beta-tungstic oxide (space group Pbcn, no. 60), -1% uniaxial strain along [100] / PBEsol / lowest optical phonon at the zone centre (negative if imaginary): 31.86 cm⁻¹
orthorhombic KPH₂ (space group Imm2, no. 44) / HSE06 / lowest optical phonon at the zone centre (negative if imaginary): 95.44 cm⁻¹
trigonal AcScTeO₆ (space group P312, no. 149) / PBEsol / lowest optical phonon at the zone centre (negative if imaginary): 89.95 cm⁻¹ / mean electronic relative permittivity: 3.934 / long-wavelength refractive index (mean over directions): 1.983 / birefringence (extraordinary less ordinary index): -0.116
tetragonal ordered Hf₁.₅Zr₀.₅Sn (space group P4̄m2, no. 115) / PET-OMat-S (machine-learned potential) / lowest optical phonon at the zone centre (negative if imaginary): 54.86 cm⁻¹
hexagonal YHBr₂ (space group P6₃/mmc, no. 194), +2.4% biaxial strain in the (0001) plane, other dimensions held / HSE06+D3 / lowest optical phonon at the zone centre (negative if imaginary): 11.03 cm⁻¹
cubic potassium tantalum oxide, +2% uniaxial strain along [111] / PET-OMAD-S (machine-learned potential) / lowest optical phonon at the zone centre (negative if imaginary): 82.15 cm⁻¹
rhombohedral ordered Ge₀.₅Si₀.₅C (space group R3m, no. 160), +0.5% uniaxial strain along [0001] / r2SCAN / lowest optical phonon at the zone centre (negative if imaginary): 178.1 cm⁻¹ / mean lattice thermal conductivity at 300 K: 193.4 W/(m K) / lattice thermal conductivity across the c axis at 300 K: 221.7 W/(m K) / lattice thermal conductivity along the c axis at 300 K: 136.9 W/(m K) / mean lattice thermal conductivity at 300 K with a single isotope of each element: 251.4 W/(m K)
orthorhombic In₂GaAl₂Sb₅ (space group Imm2, no. 44) / PBEsol / lowest optical phonon at the zone centre (negative if imaginary): 35.38 cm⁻¹ / mean lattice thermal conductivity at 300 K: 10.90 W/(m K) / mean lattice thermal conductivity at 300 K with a single isotope of each element: 10.98 W/(m K)
cubic LiZrIrPb (space group F4̄3m, no. 216) / vdW-DF-cx / lowest optical phonon at the zone centre (negative if imaginary): 136.8 cm⁻¹
monoclinic SiSe₂F₅ (space group C2/m, no. 12) / r2SCAN+D3(BJ) / lowest optical phonon at the zone centre (negative if imaginary): 49.39 cm⁻¹
rhombohedral Cr₂Ge₂STe₃ (space group R3m, no. 160) / PBEsol / lowest optical phonon at the zone centre (negative if imaginary): 18.45 cm⁻¹
monoclinic phosphorus (space group P2/m, no. 10), -0.5% uniaxial strain along [010] / HSE06+D3(BJ) / lowest optical phonon at the zone centre (negative if imaginary): 149.4 cm⁻¹
tetragonal KMg₄P₃ (space group P4/mmm, no. 123) / PBEsol / lowest optical phonon at the zone centre (negative if imaginary): 37.64 cm⁻¹ / mean electronic relative permittivity: 6.861 / long-wavelength refractive index (mean over directions): 2.619
tetragonal BaAgAu₂Zn (space group I4̄m2, no. 119) / MACE-MPA-0 (machine-learned potential) / lowest optical phonon at the zone centre (negative if imaginary): 39.14 cm⁻¹
tetragonal SrReGe (space group P4/nmm, no. 129) / PBEsol / lowest optical phonon at the zone centre (negative if imaginary): -101.6 cm⁻¹
rhombohedral Rb₃WO₃F₃ (space group R3, no. 146) / r2SCAN+D3(BJ) / lowest optical phonon at the zone centre (negative if imaginary): 53.20 cm⁻¹ / mean electronic relative permittivity: 2.433 / long-wavelength refractive index (mean over directions): 1.560 / birefringence (extraordinary less ordinary index): -0.059